Computed values

CaMn4Al8 (I4/mmm) was studied in r²SCAN, where its density ρ equals 3.81 g/cm^3, its energy above the convex hull of competing phases equals 17 meV per atom, its cohesive energy E_c equals 3.66 eV atom⁻¹ and its electronic density of states at the Fermi level N(E_F) equals 0.44 per eV per atom. RbCa(CO3)F (P-62m) was studied in r²SCAN, where its density ρ equals 3.16 g/cm^3, its energy above the convex hull of competing phases equals -15 meV per atom and its cohesive energy E_c equals 5.46 eV atom⁻¹. Within r2SCAN+rVV10, NaSbI4 (C2/m) is found to have a density ρ of 4.67 g/cm^3, an energy above the convex hull of competing phases of 24 meV per atom and a cohesive energy E_c of 2.33 eV atom⁻¹. TiAsTe (Immm) was studied in r2SCAN+rVV10, where its density ρ equals 6.92 g/cm^3, its energy above the convex hull of competing phases equals -14 meV per atom, its cohesive energy E_c equals 4.29 eV atom⁻¹ and its electronic density of states at the Fermi level N(E_F) equals 0.11 per eV per atom. Within r²SCAN, C16 Zr2Ni is found to have a density ρ of 7.29 g/cm^3, an energy above the convex hull of competing phases of -1 meV per atom, a cohesive energy E_c of 5.63 eV atom⁻¹ and an electronic density of states at the Fermi level N(E_F) of 0.95 per eV per atom. Experiment gives it a density of 7.234 g/cm³ (single crystal, 293 K). tetragonal CdC4O4 (I4/mcm) was studied in r²SCAN, where its density ρ equals 3.83 g/cm^3, its energy above the convex hull of competing phases equals 409 meV per atom and its cohesive energy E_c equals 5.42 eV atom⁻¹. sodalite-type Ca4Al6O12Te was studied in r²SCAN, where its density ρ equals 2.77 g/cm^3, its energy above the convex hull of competing phases equals -5 meV per atom and its cohesive energy E_c equals 6.09 eV atom⁻¹. Within r2SCAN+rVV10, trigonal NaRhTe2 (P-3m1) is found to have a density ρ of 6.40 g/cm^3, an energy above the convex hull of competing phases of 10 meV per atom and a cohesive energy E_c of 3.68 eV atom⁻¹. tetragonal ordered Mg0.8Cd0.2Te (I-4) was studied in r2SCAN+rVV10, where its density ρ equals 4.19 g/cm^3, its energy above the convex hull of competing phases equals 2 meV per atom and its cohesive energy E_c equals 3.04 eV atom⁻¹. Within r²SCAN, bromellite (BeO) is found to have a density ρ of 3.03 g/cm^3, an energy above the convex hull of competing phases of -2964 meV per atom and a cohesive energy E_c of 6.30 eV atom⁻¹. In the lab, it shows a density of 3.01 g/cm³ (wurtzite, X-ray density) and a cohesive energy of 6.12 eV per atom (heats of formation). Within r2SCAN+rVV10, cubic Mg4Nb6O19 (I23) is found to have a density ρ of 4.69 g/cm^3, an energy above the convex hull of competing phases of 221 meV per atom and a cohesive energy E_c of 6.32 eV atom⁻¹. Within r²SCAN, orthorhombic CdGeN2 (Pna2_1) is found to have a density ρ of 6.74 g/cm^3, an energy above the convex hull of competing phases of -7 meV per atom and a cohesive energy E_c of 3.74 eV atom⁻¹.